Compound & Space group & Case & Method & Remark & Result & expt. \\
\hline
Ga2RuO5 & Pc & - & r2SCAN & - & enthalpy of formation -1.71 eV/atom & - \\
La2TiNbO3N3 & R3 & (11-20) surface & r2SCAN & - & γ_surf 1.45 J/m2 & - \\
Ca2RhSi & Pmc21 & - & r2SCAN & - & enthalpy of formation -0.69 eV/atom & - \\
sulfur (S) & Pa-3 & (111)-oriented surface & r2SCAN+D4 & - & γ_surf 0.12 J/m2 & - \\
RuNb2O7 & P21 & - & r2SCAN+rVV10 & - & enthalpy of formation -2.35 eV/atom & - \\
R-Nb2O5 & C2/m & no spin & r2SCAN & - & enthalpy of formation -2.88 eV/atom & Nb2O5 (phase not stated): formation enthalpy -455.2 kcal/mol (298 K, combustion calorimetry) \\
Co3TiS5 & P-3m1 & - & r2SCAN+rVV10 & - & enthalpy of formation -0.82 eV/atom & - \\
ScCrTaO7 & C2 & - & r2SCAN+rVV10 & - & enthalpy of formation -2.70 eV/atom & - \\
Cu2FeF6 & P-1 & - & r2SCAN+U & - & enthalpy of formation -2.02 eV/atom & - \\
GaHfSbO6 & Pca21 & - & r2SCAN+rVV10 & - & enthalpy of formation -2.52 eV/atom & - \\
K8Ag2MoS8 & Cc & - & r2SCAN & - & enthalpy of formation -1.03 eV/atom & - \\
Hf2Mn3Al & R-3m & (10-14)-oriented surface & r2SCAN & - & γ_surf 2.12 J/m2 & - \\
MoS & Pm & - & r2SCAN+rVV10 & - & enthalpy of formation -0.69 eV/atom & - \\
BaMnNi2AlAs2 & I4/mmm & - & r2SCAN & - & compression modulus 73 GPa & - \\
SbSe2 & C2/m & - & a learned potential, on a structure that the potential relaxed and DFT didn't & - & volume of the MLFF-optimized structure without DFT optimization 25.74 Å³ per atom; energy of formation ΔEf from a machine-learned interatomic potential at the geometry optimized with that potential rather than DFT -0.216 eV/atom; ML-potential decomposition energy (negative if stable, structure relaxed by the potential and not by DFT) 22 meV per atom & - \\
zinc thioaluminate (ZnAl2S4) & Cc & - & r2SCAN & - & theoretical minimum direct band gap 3.57 eV & - \\
low-temperature tetragonal La2NiO4 & - & - & HSE06 fit to orders, Monte Carlo & classical, and 349 K with the quantum factor & Néel point from a fit to magnetic orders with the HSE06 hybrid functional 175 K & La2NiO4 (orthorhombic Bmab, Cmce): Néel temperature 327 K (oxygen excess near zero, sample dependent) \\
CuAuCdO & Pbcm & - & r2SCAN & - & enthalpy of formation -0.62 eV/atom & - \\
Zr2SiN4 & Pnma & - & r2SCAN & - & net magnetization 0.00 Bohr magnetons per atom & - \\
CrBF6 & P-1 & - & r2SCAN+U & - & net magnetization 0.00 Bohr magnetons per atom & - \\
ZrNb3Mn8 & Cm & double counting: fixed, bands: r2scan, kelvin: 600 & r2SCAN+DMFT at 600 K with a fixed double counting, paramagnetic & - & band gap of the paramagnetic state from DMFT 0.0 eV; maximum persistent local magnetic moment along one axis in the paramagnetic state (DMFT) 1.13 μ_B; largest equal-time local moment ⟨m_z²⟩^(1/2) from dynamical mean-field theory (DMFT) 2.36 μ_B & - \\
CaTi5Ag & C2/m & - & r2SCAN & - & V/N 20.0 Å³ per atom & - \\
La4Cu3FeO12 & R-3 & - & r2SCAN+U & - & shear modulus μ 71 GPa; tensile modulus 187 GPa & - \\
Ag2Hg2GeO5 & P21 & - & r2SCAN+rVV10 & - & enthalpy of formation -0.76 eV/atom & - \\